Relaxed structures from a DFT study of these cases:
- a Si vacancy with added 4 H near the interface of Si4O5N2 on Si(001)
- a Si vacancy near the interface of Si4O5N2 on Si(001)

They can include metastable forms and reference structures, such as a clean host or a free molecule. Learned potentials proposed many of the starting structures, and made any amorphous part.

A periodic cell (H10N22O54Si153, charge +3, net moment 1 μB), relaxed in r2SCAN:
239
Lattice="11.5491 0 0 0 11.5491 0 -0.5436 -0.5228 28.8671" pbc="T T T"
O 10.907 7.288 0.178
O 0.405 11.342 0.322
O 3.315 11.32 0.358
Si 10.308 11.418 0.495
Si 9.29 3.841 0.577
O 5.164 6.01 0.609
Si 4.958 11.253 0.641
Si 2.19 3.545 0.664
Si 4.585 7.521 0.661
Si 5.196 3.27 0.832
Si 9.462 7.441 1.015
Si 2.283 7.57 1.019
Si 1.851 11.344 1.134
Si 9.567 1.786 1.816
O 5.581 8.072 1.832
Si 1.797 5.514 2.042
Si 9.551 9.576 1.963
Si 5.484 5.225 2.052
Si 5.505 1.455 2.159
Si 9.383 5.509 2.242
Si 1.841 1.823 2.258
Si 5.549 9.649 2.312
Si 1.823 9.398 2.39
Si 7.604 1.714 3.272
Si 11.355 1.856 3.416
Si 11.409 5.549 3.432
Si 7.401 5.592 3.43
Si 7.631 9.649 3.403
Si 3.657 5.537 3.513
Si 11.338 9.457 3.51
Si 3.71 1.714 3.637
Si 3.69 9.55 3.746
Si 7.516 3.64 4.745
Si 7.516 7.603 4.706
Si 7.604 -0.07 4.825
Si 11.373 7.493 4.81
Si 11.379 11.442 4.785
Si 3.719 3.672 4.933
Si 11.395 3.699 4.869
Si 3.717 7.492 4.88
Si 3.663 11.43 5.059
Si 9.424 7.532 6.131
Si 9.497 -0.105 6.192
Si 1.764 3.673 6.241
Si 5.671 3.654 6.225
Si 9.436 3.696 6.165
Si 1.75 7.53 6.182
Si 5.662 7.548 6.181
Si 1.681 11.43 6.25
Si 5.683 11.418 6.219
Si 5.674 5.618 7.546
Si 9.447 5.629 7.531
Si 1.735 9.47 7.529
Si 5.643 9.475 7.543
Si 9.472 9.479 7.498
Si 5.656 1.747 7.601
Si 1.753 1.77 7.613
Si 9.486 1.791 7.569
Si 1.772 5.623 7.573
Si 3.71 1.74 8.919
Si 7.577 1.743 8.942
Si 3.729 5.632 8.905
Si 7.565 5.631 8.938
Si 11.379 5.634 8.914
Si 3.677 9.498 8.856
Si 7.568 9.492 8.893
Si 11.378 9.485 8.892
Si -0.156 1.769 8.954
Si 3.721 3.672 10.24
Si 3.705 7.601 10.23
Si -0.14 -0.17 10.308
Si 3.695 -0.178 10.283
Si 7.574 -0.174 10.323
Si -0.144 3.694 10.271
Si 7.54 3.676 10.255
Si -0.139 7.588 10.255
Si 7.572 7.59 10.258
Si 5.609 -0.12 11.648
Si 9.464 3.592 11.582
Si 1.804 3.65 11.601
Si 5.627 3.711 11.62
Si 1.79 7.582 11.618
Si 9.502 7.602 11.619
Si 5.632 7.708 11.579
Si 1.793 -0.186 11.683
Si 9.509 11.327 11.7
Si 9.438 5.578 12.768
Si 5.58 5.747 12.802
Si 1.815 5.599 12.887
Si 9.429 1.716 13.028
Si 1.756 1.754 13.029
Si 5.561 1.799 13.021
Si 9.568 9.421 13.143
Si 1.885 9.452 13.084
Si 5.718 9.573 13.079
Si 7.53 5.774 14.044
Si -0.204 5.344 14.107
Si 3.74 5.81 14.249
Si -0.188 1.571 14.377
Si 7.48 1.724 14.386
Si 3.642 1.91 14.436
Si 0.011 9.254 14.505
Si 3.827 9.586 14.475
Si 7.642 9.634 14.527
Si 7.211 3.863 15.276
Si 0.033 7.064 15.607
Si 7.648 7.548 15.585
Si 11.069 3.475 15.694
Si 3.486 3.986 15.685
Si 3.751 0.004 15.813
Si 3.934 7.631 15.791
Si -0.139 11.22 15.835
Si 7.651 -0.002 16.073
Si 1.253 4.889 16.328
Si 8.937 3.858 16.746
H 2.761 7.594 16.702
Si 5.537 4.49 16.812
Si 9.585 6.997 16.779
Si 5.882 6.826 16.93
Si 1.759 0.237 17.038
H 1.666 1.734 17.041
Si 5.589 -0.002 17.303
Si 9.71 -0.055 17.483
N 9.294 5.38 17.459
O 8.252 2.756 17.803
O 5.344 10.117 18.147
O 5.968 3.951 18.346
N 9.895 7.595 18.439
H 0.044 7.822 18.383
O 1.038 7.92 18.376
O 10.265 1.117 18.533
N 5.646 1.336 18.478
O 6.313 6.969 18.511
O 9.525 10.201 18.459
Si 6.857 2.609 18.642
H 3.115 4.072 18.584
O 2.235 3.69 18.684
Si 9.714 5.957 18.986
Si 1.867 0.009 19.379
O 3.345 8.691 19.418
Si 9.416 8.92 19.433
O 11.177 5.432 19.501
Si 4.427 9.937 19.49
N 3.575 -0.111 19.634
Si 1.753 8.553 19.644
Si 4.579 1.278 19.872
Si 7.148 7.036 19.898
Si 10.867 1.357 20.041
N 1.056 1.518 19.982
N 7.837 8.627 20.006
O 7.376 2.335 20.145
N 8.497 5.895 20.146
N 1.2 10.098 20.141
Si 2.005 2.98 20.157
O 7.566 -0.341 20.747
N 3.539 2.464 20.708
O 5.411 9.617 20.729
O 1.445 7.096 20.824
O 10.425 9.036 20.758
O 10.575 0.042 20.933
O 10.163 2.556 20.885
Si 0.367 5.528 20.918
H 6.146 6.809 20.937
Si 7.013 9.712 21.038
O 1.333 4.23 21.079
Si 7.088 1.141 21.24
Si -0.128 10.259 21.236
N 5.417 1.067 21.405
H 1.951 7.187 21.653
Si 8.964 5.615 21.775
N 10.716 5.824 22.082
H 2.991 0.407 22.159
Si 3.946 1.518 22.173
Si 9.272 2.659 22.275
O 8.588 4.123 22.251
O 8.071 1.577 22.442
O 8.066 6.689 22.563
O 7.288 9.253 22.577
O 0.505 10.396 22.719
Si 7.2 7.817 23.334
O 5.614 7.427 23.375
O 10.214 2.459 23.56
O 3.977 2.009 23.715
Si 10.935 6.138 23.783
H 1.029 4.529 23.9
O 10.813 7.728 24.085
Si 0.996 10.902 24.219
N 0.857 5.437 24.319
O 3.209 8.092 24.335
O 2.509 -0.08 24.416
H 7.055 4.361 24.364
O 9.606 5.517 24.474
O 0.059 0.574 24.675
Si 4.692 7.512 24.708
N 7.821 7.749 24.928
Si 3.578 1.013 24.982
Si 10.481 1.685 24.96
N 0.865 9.481 25.148
N 7.078 4.954 25.181
Si 8.351 6.081 25.344
O 4.573 6.03 25.391
Si 10.893 8.753 25.36
O 9.781 9.918 25.417
O 4.907 0.24 25.472
O 9.193 0.932 25.589
Si 2.189 8.508 25.56
N 5.368 8.621 25.833
O 10.985 2.812 25.986
Si 1.344 5.545 25.992
N 7.274 10.55 26.041
Si 7.051 8.831 26.053
O 3.014 1.934 26.182
Si 5.707 5.144 26.184
O 1.794 7.076 26.208
Si 8.9 11.022 26.238
O 2.465 4.46 26.417
Si 5.943 -0.089 26.689
O 10.86 7.913 26.732
O 2.955 9.381 26.669
N 5.084 3.667 26.809
Si 3.394 3.28 27.037
N -0.002 5.259 27.031
N 8.854 6.151 26.961
Si 4.449 9.098 27.19
O 6.499 1.295 27.325
Si -0.402 3.62 27.369
O 6.275 6.037 27.428
Si 10.444 6.509 27.442
O 7.444 8.378 27.569
O 9.252 11.021 27.826
Si 6.078 2.752 27.936
N 5.107 10.525 27.911
Si 7.609 6.791 27.967
O 0.716 2.825 28.212
O 4.361 7.879 28.229
O 9.884 3.598 28.34
O 7.422 3.457 28.494
H 1.213 7.292 28.534
N 3.186 2.981 28.756

A periodic cell (H10N22O54Si153, charge +3, net moment 1 μB), relaxed in r2SCAN:
239
Lattice="11.5491 0 0 0 11.5491 0 -0.5436 -0.5228 28.8671" pbc="T T T"
O 10.92 7.281 0.134
O 0.424 11.349 0.35
O 3.324 11.323 0.378
Si 9.306 3.818 0.545
Si 10.325 11.404 0.521
O 5.169 6.02 0.628
Si 2.189 3.562 0.706
Si 4.599 7.535 0.68
Si 4.968 11.257 0.65
Si 5.176 3.272 0.846
Si 9.491 7.44 0.999
Si 2.302 7.589 1.048
Si 1.867 11.357 1.166
Si 9.587 1.786 1.831
O 5.601 8.086 1.845
Si 9.58 9.566 1.988
Si 5.5 5.229 2.064
Si 1.828 5.533 2.081
Si 5.516 1.463 2.179
Si 9.429 5.501 2.217
Si 1.866 1.833 2.301
Si 5.574 9.662 2.33
Si 1.852 9.416 2.432
Si 7.622 1.726 3.296
Si 11.373 1.865 3.443
Si 7.441 5.593 3.423
Si 7.656 9.659 3.431
Si 3.692 5.556 3.547
Si 11.431 5.562 3.451
Si 11.363 9.47 3.544
Si 3.738 1.724 3.68
Si 3.726 9.575 3.785
Si 7.548 7.604 4.724
Si 7.544 3.66 4.77
Si 11.402 7.503 4.838
Si 11.404 11.457 4.824
Si 7.63 -0.056 4.861
Si 11.418 3.715 4.894
Si 3.753 7.512 4.916
Si 3.75 3.692 4.971
Si 3.703 11.45 5.117
Si 9.523 -0.084 6.235
Si 9.463 3.72 6.197
Si 1.78 7.55 6.212
Si 5.701 7.569 6.219
Si 9.454 7.55 6.158
Si 1.709 -0.093 6.295
Si 5.724 -0.095 6.294
Si 1.787 3.699 6.272
Si 5.703 3.688 6.266
Si 9.508 9.492 7.534
Si 9.521 1.821 7.608
Si 1.799 5.648 7.611
Si 5.708 5.648 7.599
Si 9.482 5.653 7.567
Si 1.766 9.488 7.567
Si 5.69 9.491 7.601
Si 1.777 1.805 7.657
Si 5.703 1.803 7.678
Si -0.137 9.505 8.936
Si 3.705 9.515 8.901
Si -0.13 1.816 9.007
Si 3.728 1.796 8.975
Si 7.642 1.811 9.021
Si -0.139 5.669 8.96
Si 3.752 5.665 8.951
Si 7.61 5.668 8.986
Si 7.622 9.504 8.951
Si -0.113 -0.138 10.339
Si 3.711 -0.144 10.308
Si -0.111 3.745 10.337
Si 3.736 3.729 10.317
Si -0.105 7.616 10.318
Si 3.723 7.624 10.293
Si 7.637 7.604 10.336
Si 7.626 -0.142 10.351
Si 7.647 3.756 10.354
Si 5.645 -0.128 11.638
Si 5.686 3.728 11.638
Si 5.666 7.694 11.62
Si 1.811 -0.143 11.718
Si 9.546 -0.147 11.743
Si 1.809 3.733 11.699
Si 9.566 3.763 11.748
Si 1.809 7.604 11.704
Si 9.565 7.633 11.725
Si 5.67 5.73 12.851
Si 5.634 1.782 12.988
Si 1.775 1.8 13.065
Si 9.484 1.801 13.063
Si 1.824 5.664 13.057
Si 9.698 5.725 13.079
Si 1.863 9.5 13.13
Si 5.718 9.576 13.082
Si 9.562 9.504 13.182
Si 7.623 5.811 14.097
Si 3.817 5.732 14.284
Si 7.52 1.729 14.384
Si -0.167 1.756 14.438
Si 3.733 1.843 14.375
Si 3.826 9.535 14.474
Si 7.612 9.659 14.54
Si 0.047 5.678 14.64
Si -0.03 9.458 14.564
Si 7.339 3.856 15.274
Si 7.577 7.596 15.622
Si 3.702 3.827 15.666
Si -0.203 -0.146 15.848
Si 3.779 -0.04 15.765
Si 3.937 7.561 15.768
Si 11.246 3.593 15.887
Si 7.628 0.007 16.079
Si 0.052 7.674 16.141
H 2.713 7.433 16.584
Si 9.01 3.861 16.79
Si 5.66 4.465 16.806
Si 1.781 0.267 16.936
Si 1.732 4.126 16.934
Si 9.47 7.142 16.867
H 1.802 1.77 16.984
Si 5.839 6.812 16.956
Si 5.566 -0.01 17.294
H 1.638 5.539 17.387
N 9.181 5.454 17.398
Si 9.636 -0.075 17.524
O 0.888 8.077 17.659
O 8.254 2.799 17.861
O 5.29 10.106 18.118
O 5.953 3.927 18.377
N 5.605 1.315 18.491
O 9.42 10.176 18.491
O 10.154 1.085 18.598
O 2.386 3.533 18.579
H 3.338 3.745 18.59
O 6.181 6.96 18.556
N 9.694 7.573 18.556
Si 6.846 2.588 18.67
Si 9.53 5.932 18.969
Si 1.512 8.555 19.061
O 3.146 8.696 19.106
Si 1.786 -0.018 19.239
O 10.961 5.255 19.403
Si 4.29 9.876 19.389
Si 9.295 8.91 19.503
N 3.477 -0.152 19.613
N 0.991 10.034 19.806
Si 4.521 1.211 19.867
N 0.981 1.489 19.907
Si 7.032 7.002 19.936
Si 10.791 1.318 20.078
Si 1.938 2.899 20.141
N 7.711 8.596 20.066
O 7.336 2.28 20.173
N 8.338 5.81 20.15
O 1.252 7.041 20.273
N 3.477 2.44 20.68
Si 0.237 5.502 20.742
O 5.231 9.524 20.663
O 10.32 9.024 20.814
O 7.425 11.152 20.767
O 10.119 2.518 20.939
O 1.283 4.243 20.871
H 1.981 7.142 20.91
O 10.583 0.011 20.994
H 6.03 6.772 20.976
Si 6.831 9.665 21.047
Si -0.13 10.188 21.147
Si 7.016 1.098 21.267
N 5.335 1.035 21.412
Si 8.889 5.584 21.759
N 10.677 5.803 21.998
H 2.88 0.435 22.143
Si 3.874 1.508 22.172
Si 9.204 2.631 22.314
O 8.53 4.099 22.276
O 8.008 1.535 22.463
O 8.038 6.703 22.541
O 7.095 9.238 22.596
O 0.682 10.306 22.556
Si 7.136 7.788 23.335
O 5.574 7.324 23.399
O 10.138 2.466 23.605
O 3.931 1.999 23.711
Si 10.914 6.131 23.714
H 0.986 4.503 23.86
O 10.786 7.722 24.008
Si 1.025 10.839 24.104
N 0.82 5.413 24.278
O 3.2 8.068 24.339
O 2.511 -0.11 24.407
H 7.011 4.358 24.36
O 9.581 5.524 24.42
O 0.019 0.495 24.463
Si 4.667 7.477 24.732
Si 10.515 1.622 24.937
N 7.794 7.741 24.913
Si 3.567 0.991 24.986
N 0.855 9.448 25.077
N 7.055 4.948 25.179
Si 8.334 6.073 25.321
Si 10.881 8.723 25.304
O 4.542 6.013 25.447
O 9.768 9.882 25.413
O 4.915 0.24 25.459
Si 2.167 8.475 25.545
O 9.251 0.893 25.634
N 5.35 8.614 25.831
O -0.414 2.693 25.968
Si 1.317 5.506 25.954
Si 7.034 8.823 26.048
N 7.274 10.543 26.05
O 3.01 1.9 26.198
Si 5.697 5.13 26.207
O 1.771 7.036 26.183
Si 8.911 10.985 26.261
O 2.435 4.416 26.383
Si 5.941 -0.092 26.689
O 10.868 7.859 26.661
O 2.919 9.345 26.671
N 5.071 3.65 26.82
N 8.843 6.137 26.936
Si 3.379 3.263 27.039
N -0.028 5.204 26.992
Si 4.424 9.096 27.187
O 6.497 1.29 27.334
Si -0.4 3.557 27.338
O 6.277 6.017 27.448
Si 10.44 6.474 27.402
O 7.439 8.364 27.559
O 9.264 10.962 27.849
N 5.085 10.528 27.902
Si 6.058 2.738 27.957
Si 7.615 6.78 27.961
O 9.802 3.49 28.19
O 4.366 7.885 28.239
O 0.671 2.831 28.294
O 7.378 3.456 28.556
H 1.221 7.301 28.563
N 3.168 2.987 28.763

A periodic cell (H10N22O54Si153, charge +2), relaxed in r2SCAN:
239
Lattice="11.5491 0 0 0 11.5491 0 -0.5436 -0.5228 28.8671" pbc="T T T"
O 10.904 7.315 0.19
O 3.305 11.327 0.329
O 0.398 11.356 0.302
Si 10.305 11.428 0.505
Si 9.288 3.855 0.599
O 5.147 6.027 0.598
Si 4.945 11.259 0.643
Si 2.191 3.556 0.671
Si 4.569 7.538 0.662
Si 5.197 3.286 0.848
Si 9.46 7.461 1.035
Si 2.27 7.59 1.026
Si 1.847 11.354 1.126
Si 9.56 1.794 1.823
O 5.565 8.078 1.833
Si 5.47 5.244 2.046
Si 1.787 5.528 2.028
Si 9.549 9.596 1.974
Si 5.489 1.459 2.152
Si 1.835 1.825 2.245
Si 9.37 5.526 2.252
Si 5.537 9.665 2.294
Si 1.816 9.427 2.385
Si 7.586 1.723 3.276
Si 11.352 1.861 3.423
Si 7.381 5.613 3.433
Si 11.403 5.564 3.436
Si 7.616 9.661 3.401
Si 3.644 5.564 3.509
Si 11.338 9.462 3.522
Si 3.697 1.726 3.641
Si 3.689 9.567 3.743
Si 7.498 3.655 4.741
Si 7.499 7.618 4.713
Si 7.585 -0.061 4.831
Si 11.358 7.503 4.817
Si 11.364 11.451 4.795
Si 3.701 3.692 4.918
Si 11.381 3.708 4.866
Si 3.699 7.515 4.875
Si 3.645 11.447 5.058
Si 9.411 7.535 6.138
Si 9.479 -0.104 6.205
Si 1.75 3.689 6.239
Si 5.645 3.678 6.218
Si 9.418 3.708 6.167
Si 1.739 7.538 6.188
Si 5.64 7.559 6.186
Si 5.661 11.428 6.229
Si 1.673 -0.112 6.26
Si 9.425 5.636 7.544
Si 1.718 9.476 7.539
Si 9.452 9.475 7.514
Si 1.734 1.787 7.613
Si 5.63 1.774 7.592
Si 9.461 1.803 7.573
Si 1.752 5.634 7.579
Si 5.654 5.632 7.554
Si 5.623 9.479 7.555
Si 3.689 1.763 8.922
Si 7.54 1.773 8.938
Si 3.706 5.64 8.917
Si 11.363 5.64 8.925
Si 3.658 9.497 8.874
Si 7.545 9.477 8.91
Si 11.367 9.485 8.904
Si 11.375 1.786 8.955
Si 7.539 5.636 8.951
Si -0.158 -0.157 10.301
Si 3.679 -0.161 10.276
Si 7.539 -0.158 10.287
Si -0.162 3.704 10.287
Si 3.699 3.687 10.262
Si 7.525 3.693 10.278
Si -0.162 7.59 10.278
Si 3.674 7.599 10.261
Si 7.537 7.576 10.299
Si 5.599 -0.158 11.635
Si 9.461 -0.159 11.65
Si 9.449 3.648 11.604
Si 1.783 3.675 11.629
Si 5.606 3.707 11.642
Si 9.479 7.601 11.638
Si 5.585 7.654 11.635
Si 1.784 -0.168 11.673
Si 1.762 7.568 11.66
Si 9.493 5.6 12.848
Si 5.521 5.698 12.904
Si 9.439 1.749 13.018
Si 1.766 1.764 13.035
Si 5.611 1.753 12.989
Si 1.766 5.593 12.972
Si 1.832 9.476 13.078
Si 5.652 9.548 13.098
Si 9.458 9.511 13.058
Si 7.534 5.781 14.051
Si -0.193 5.442 14.256
Si -0.184 1.684 14.381
Si 7.508 1.736 14.383
Si 3.716 1.81 14.38
Si 3.654 5.698 14.38
Si -0.139 9.437 14.367
Si 3.759 9.497 14.508
Si 7.585 9.636 14.519
Si 7.358 3.868 15.299
Si -0.145 7.39 15.49
Si 7.591 7.558 15.593
Si 3.717 3.756 15.746
Si -0.187 -0.228 15.809
Si 3.773 -0.061 15.812
Si 11.228 3.561 15.786
Si 3.896 7.549 15.868
Si 7.647 0.002 16.056
H 1.06 7.24 16.323
Si 9.072 3.872 16.782
Si 5.686 4.456 16.845
Si 9.524 7.093 16.78
Si 5.872 6.809 16.946
H 2.802 7.542 16.865
Si 1.765 0.101 17.024
H 1.738 1.744 17.017
Si 1.741 3.425 16.98
Si 5.615 0.001 17.309
N 9.346 5.44 17.449
Si 9.69 -0.018 17.49
O 8.345 2.774 17.824
O 5.381 10.138 18.189
O 6.093 3.975 18.398
N 9.878 7.659 18.448
H 0.047 7.875 18.418
O 10.28 1.139 18.544
N 5.684 1.368 18.453
O 6.322 6.989 18.522
O 1.039 7.947 18.461
O 9.501 10.255 18.487
Si 6.942 2.61 18.647
O 1.956 3.677 18.581
Si 9.736 6.02 18.979
Si 1.873 0.031 19.418
O -0.347 5.516 19.504
O 3.353 8.734 19.461
Si 9.399 8.965 19.452
Si 4.441 9.973 19.515
N 3.588 -0.065 19.61
Si 1.767 8.581 19.712
Si 4.588 1.344 19.823
Si 7.156 7.053 19.906
N 1.049 1.516 19.991
N 7.824 8.656 20.032
Si 10.857 1.37 20.057
O 7.448 2.303 20.142
Si 1.961 3.02 20.084
N 8.52 5.927 20.145
N 1.211 10.135 20.185
N 3.517 2.532 20.606
O 7.55 -0.326 20.808
O 10.422 9.067 20.771
O 5.396 9.66 20.776
O 10.174 2.575 20.906
Si 0.383 5.577 20.924
H 6.157 6.814 20.947
O 1.468 7.142 20.89
O 10.554 0.062 20.951
O 1.36 4.277 21.027
Si 7.002 9.725 21.079
Si 7.082 1.167 21.264
Si -0.139 10.288 21.261
N 5.4 1.161 21.372
H 1.961 7.221 21.727
Si 8.979 5.639 21.775
H 2.939 0.51 22.098
Si 3.915 1.604 22.117
N 10.73 5.84 22.091
O 8.596 4.148 22.25
Si 9.27 2.68 22.292
O 8.052 1.616 22.472
O 8.079 6.712 22.562
O 7.281 9.263 22.611
O 0.484 10.433 22.741
O 5.618 7.422 23.38
Si 7.203 7.817 23.352
O 10.214 2.47 23.572
O 3.961 2.054 23.673
Si 10.94 6.153 23.798
H 1.008 4.525 23.93
O 10.825 7.745 24.092
Si 0.998 10.935 24.238
N 0.859 5.447 24.33
O 3.21 8.097 24.327
O 2.515 -0.045 24.384
H 7.066 4.362 24.383
O 9.606 5.534 24.478
O 0.069 0.607 24.709
Si 4.693 7.517 24.714
N 7.824 7.757 24.94
Si 3.584 1.054 24.954
Si 10.474 1.706 24.983
N 0.87 9.504 25.15
N 7.082 4.967 25.19
O 4.914 0.281 25.442
O 4.576 6.036 25.396
Si 8.355 6.091 25.363
Si 10.897 8.774 25.369
O 9.783 9.937 25.419
O 9.187 0.943 25.593
Si 2.193 8.524 25.555
N 5.367 8.631 25.831
O 10.955 2.846 26.002
Si 1.346 5.561 26.007
N 7.267 10.564 26.032
Si 7.048 8.845 26.06
O 3.016 1.97 26.152
Si 5.71 5.154 26.197
O 1.792 7.096 26.202
Si 8.893 11.034 26.248
O 2.471 4.483 26.425
Si 5.932 -0.069 26.68
O 10.862 7.932 26.737
O 2.961 9.402 26.652
N 5.088 3.679 26.816
Si 3.396 3.296 27.049
N 0 5.28 27.042
N 8.859 6.169 26.974
Si 4.449 9.115 27.192
O 6.492 1.311 27.316
Si -0.402 3.643 27.393
O 6.281 6.056 27.43
Si 10.447 6.531 27.459
O 7.443 8.394 27.573
O 9.236 11.028 27.832
N 5.1 10.546 27.897
Si 6.08 2.763 27.951
Si 7.611 6.809 27.983
O 0.729 2.837 28.201
O 4.351 7.891 28.221
O 9.899 3.631 28.378
O 7.438 3.461 28.482
H 1.209 7.314 28.536
N 3.189 2.986 28.754

A periodic cell (H10N22O54Si153, charge +2), relaxed in r2SCAN:
239
Lattice="11.5491 0 0 0 11.5491 0 -0.5436 -0.5228 28.8671" pbc="T T T"
O 10.909 7.293 0.179
O 0.41 11.348 0.301
O 3.317 11.319 0.331
Si 10.317 11.418 0.499
Si 9.295 3.843 0.586
O 5.161 6.015 0.601
Si 4.956 11.244 0.648
Si 2.195 3.552 0.675
Si 4.579 7.525 0.664
Si 5.2 3.278 0.848
Si 9.467 7.447 1.025
Si 2.28 7.578 1.025
Si 1.858 11.346 1.125
Si 9.572 1.786 1.813
O 5.571 8.066 1.84
Si 5.483 5.232 2.049
Si 1.798 5.52 2.035
Si 9.562 9.583 1.963
Si 5.499 1.45 2.148
Si 1.848 1.818 2.243
Si 9.384 5.513 2.244
Si 5.546 9.653 2.297
Si 1.829 9.417 2.381
Si 7.599 1.717 3.265
Si 11.364 1.857 3.413
Si 7.398 5.602 3.429
Si 11.413 5.558 3.435
Si 7.63 9.651 3.392
Si 3.659 5.554 3.513
Si 11.35 9.453 3.513
Si 3.71 1.719 3.638
Si 3.699 9.558 3.743
Si 7.514 3.644 4.737
Si 7.514 7.61 4.705
Si 7.601 -0.067 4.817
Si 11.37 7.499 4.812
Si 11.38 11.447 4.778
Si 3.719 3.68 4.922
Si 11.397 3.7 4.861
Si 3.712 7.507 4.877
Si 3.658 11.441 5.053
Si 9.423 7.535 6.133
Si 9.498 -0.104 6.184
Si 1.765 3.679 6.238
Si 5.668 3.662 6.221
Si 9.435 3.701 6.16
Si 1.75 7.533 6.185
Si 5.658 7.553 6.181
Si 1.683 11.433 6.249
Si 5.679 11.422 6.214
Si 5.675 5.624 7.545
Si 9.441 5.631 7.532
Si 1.726 9.475 7.53
Si 5.639 9.481 7.542
Si 9.467 9.485 7.497
Si 1.75 1.776 7.61
Si 5.655 1.753 7.596
Si 9.483 1.794 7.562
Si 1.768 5.628 7.573
Si 3.708 1.744 8.916
Si 7.576 1.747 8.94
Si 3.726 5.634 8.904
Si 7.562 5.632 8.941
Si 11.375 5.635 8.914
Si 3.672 9.503 8.855
Si 7.565 9.498 8.893
Si 11.374 9.489 8.893
Si -0.158 1.773 8.951
Si 3.72 3.675 10.241
Si 3.701 7.605 10.23
Si -0.147 -0.164 10.309
Si 3.69 -0.173 10.283
Si 7.569 -0.168 10.324
Si -0.149 3.697 10.272
Si 7.538 3.679 10.259
Si -0.147 7.593 10.257
Si 7.567 7.595 10.259
Si 5.605 -0.117 11.649
Si 9.461 3.594 11.586
Si 1.802 3.654 11.6
Si 5.625 3.712 11.623
Si 1.784 7.585 11.617
Si 9.496 7.605 11.622
Si 5.628 7.71 11.58
Si 1.789 -0.18 11.682
Si 9.504 11.332 11.703
Si 9.433 5.581 12.771
Si 5.579 5.75 12.804
Si 1.814 5.603 12.886
Si 9.425 1.72 13.034
Si 1.753 1.759 13.031
Si 5.557 1.801 13.026
Si 9.561 9.426 13.145
Si 1.879 9.457 13.084
Si 5.713 9.577 13.081
Si 7.527 5.776 14.048
Si -0.204 5.347 14.109
Si 3.738 5.813 14.25
Si -0.19 1.578 14.379
Si 7.476 1.727 14.39
Si 3.639 1.914 14.439
Si 0.005 9.259 14.503
Si 3.822 9.587 14.477
Si 7.637 9.635 14.53
Si 7.205 3.866 15.282
Si 0.028 7.072 15.604
Si 7.642 7.551 15.591
Si 11.067 3.48 15.699
Si 3.475 3.992 15.686
Si 3.749 0.006 15.815
Si 3.929 7.633 15.793
Si -0.142 11.225 15.835
Si 7.649 0 16.076
Si 1.243 4.904 16.33
Si 8.934 3.86 16.746
H 2.757 7.594 16.707
Si 5.527 4.491 16.814
Si 9.584 6.999 16.778
Si 5.876 6.826 16.933
Si 1.757 0.237 17.04
H 1.665 1.734 17.052
Si 5.587 -0.001 17.303
Si 9.709 -0.053 17.484
N 9.293 5.382 17.461
O 8.251 2.76 17.809
O 5.344 10.118 18.151
O 5.961 3.951 18.352
N 9.899 7.595 18.442
H 0.049 7.819 18.385
O 1.043 7.916 18.381
O 10.264 1.118 18.538
N 5.644 1.336 18.483
O 6.311 6.969 18.515
O 9.53 10.204 18.464
Si 6.854 2.612 18.645
H 3.123 4.051 18.575
O 2.239 3.682 18.69
Si 9.717 5.958 18.986
Si 1.868 0.007 19.38
O 3.347 8.69 19.425
Si 9.42 8.92 19.434
O 11.179 5.431 19.505
Si 4.429 9.937 19.492
N 3.575 -0.112 19.64
Si 1.755 8.552 19.65
Si 4.58 1.276 19.877
Si 7.151 7.036 19.898
Si 10.868 1.356 20.044
N 1.057 1.515 19.988
N 7.839 8.627 20.006
O 7.373 2.337 20.148
N 8.5 5.896 20.148
N 1.201 10.096 20.145
Si 2.008 2.977 20.162
O 7.569 -0.34 20.749
N 3.54 2.461 20.716
O 5.414 9.617 20.731
O 1.446 7.097 20.831
O 10.426 9.037 20.763
O 10.575 0.041 20.936
O 10.165 2.555 20.89
Si 0.367 5.526 20.922
H 6.151 6.811 20.939
Si 7.017 9.712 21.04
O 1.334 4.227 21.081
Si 7.09 1.142 21.242
Si -0.126 10.259 21.24
N 5.419 1.064 21.41
H 1.941 7.193 21.665
Si 8.967 5.617 21.778
N 10.718 5.824 22.085
H 2.997 0.401 22.164
Si 3.949 1.514 22.179
Si 9.275 2.66 22.28
O 8.589 4.123 22.251
O 8.073 1.578 22.443
O 8.068 6.693 22.561
O 7.291 9.254 22.578
O 0.508 10.401 22.721
Si 7.203 7.818 23.339
O 5.617 7.428 23.375
O 10.214 2.461 23.565
O 3.978 2.011 23.717
Si 10.936 6.14 23.788
H 1.019 4.523 23.908
O 10.816 7.731 24.083
Si 0.999 10.906 24.225
N 0.858 5.437 24.32
O 3.213 8.09 24.331
O 2.511 -0.074 24.419
H 7.061 4.357 24.37
O 9.604 5.52 24.472
O 0.061 0.579 24.675
Si 4.696 7.512 24.712
N 7.825 7.752 24.929
Si 3.582 1.018 24.991
Si 10.482 1.687 24.969
N 0.869 9.482 25.146
N 7.08 4.957 25.182
O 4.578 6.029 25.39
Si 8.352 6.083 25.351
Si 10.896 8.756 25.362
O 9.786 9.922 25.416
O 4.912 0.244 25.47
O 9.195 0.931 25.59
Si 2.194 8.508 25.558
N 5.371 8.621 25.833
O 10.985 2.816 25.991
Si 1.347 5.544 25.996
N 7.275 10.553 26.038
Si 7.053 8.834 26.056
O 3.016 1.941 26.184
Si 5.71 5.143 26.19
O 1.796 7.077 26.201
Si 8.901 11.022 26.244
O 2.47 4.462 26.412
Si 5.943 -0.087 26.695
O 10.864 7.912 26.729
O 2.961 9.383 26.661
N 5.088 3.667 26.812
N 0 5.261 27.03
N 8.858 6.155 26.963
Si 3.397 3.285 27.051
Si 4.453 9.1 27.195
O 6.498 1.299 27.325
Si -0.396 3.622 27.379
O 6.282 6.043 27.425
Si 10.448 6.511 27.447
O 7.45 8.38 27.568
O 9.25 11.018 27.828
Si 6.08 2.754 27.95
N 5.113 10.525 27.909
Si 7.614 6.794 27.975
O 0.728 2.83 28.211
O 4.362 7.876 28.224
O 9.889 3.605 28.346
O 7.432 3.457 28.489
H 1.216 7.296 28.536
N 3.191 2.989 28.76
